Calculated properties

DFT-r2SCAN gives a neutral Al vacancy (site 2 of 3) in ordered AlP$_{0.4}$Sb$_{0.6}$ (I-4m2) (50-atom simulation cell) a mean outward shift of the defect site's first shell of neighbours of -0.323 Å and a largest shift of a host atom of 0.382 Å.

DFT-PBEsol gives the Na$_2$ZnSiSe$_4$(100) surface (I-4) (thickness t = 10.0 Å) a theoretical band gap of 2.24 eV.

HSE03 gives the NaLiCuF$_6$(11-20) surface (P312) (thickness t = 5.0 Å) (remark: doubtful: this k-mesh is coarse for a metal) an ionization potential of 10.18 eV.

OFR2 gives Co5Cu (Pm) a net moment of 1.39 μB per atom.